Simulation summary

* RhCu4Al5 (P4/m), (110) surface, 9.3 Å film: vdW-DF density of states N(E) averaged over approximately EF ± 0.2 eV 0.321 states/eV per atom
* (110) Sc3AuAl2 surface (#123), 4.8 Å thick: DFT-HSE06 (remark: doubtful: it includes the strain energy of another functional's geometry) γ_surf 1.37 J/m²
* HgGa2Se2 (C2/m), (010) surface, 5.6 Å film: DFT-HSE06 computed direct gap Eg,dir 1.300 eV
* BeCd2SeTe2 (I-4m2), (100) surface, 10.6 Å film: r2SCAN+D3(BJ) ionization energy 5.36 eV
* TiTaNiAu (#99), Cu-on-Ni substitution, site fraction 1/8: DFT-HSE06 density of states N(E) averaged over approximately EF ± 0.4 eV 0.365 states/eV per atom
* (010) Cs2PdSb2 surface (#63), 15.1 Å thick: DFT-HSE06 (remark: doubtful: the k-points may have missed a band edge, or a crossing of bands) conduction band minimum below the vacuum level 1.24 eV
* TiTaMo2 (P4/mmm), Hf substituting for Ta, 1 in 8: PET-OMat-S (machine-learned potential) substitutional energy 0.54 eV
* AlOCl (#29), 2D form, 1-layer-thick film: HSE06+D3 (remark: doubtful) mh* (harmonic average over directions) 1.463 m₀
* Ta2Ru5Rh (#38): DFT-r2SCAN density of states N(E) averaged over approximately EF ± 0.4 eV 1.017 states/eV per atom, formation energy referenced to the P63/mmc phases of TaRh3 and TaRu3 -4.299 meV atom⁻¹
* Y4SnTe4 (#12): r2SCAN+SOC (remark: doubtful: it includes the strain energy of another functional's geometry) enthalpy of formation -1.53 eV/atom
* CsAu2F7 (#15): DFT-HSE06 average volume per atom 20.5 Å^3/atom
* Zr3TiNb2Sb2 (#107): r2SCAN+SOC enthalpy of formation -0.42 eV/atom
* Cu8Li3Zn3 (#12): DFT-HSE06 (remark: doubtful: it includes the strain energy of another functional's geometry) formation energy referenced to the Immm phases of Cu4Zn3 and Cu4Li3 -39.83 meV atom⁻¹
* omega-WB2, Al-on-B substitution (site 2 of 3), site fraction 1/32: DFT-PBEsol density of states N(E) averaged over approximately EF ± 0.4 eV 0.276 states/eV per atom
* (010) ordered Hg0.5Zn0.5S surface (#26), 13.8 Å thick: DFT-HSE06 computed band gap Eg 1.97 eV
* Ta10Ge7 (#162): PET-MAD-S 1.6 (machine-learned potential) enthalpy of formation -0.35 eV/atom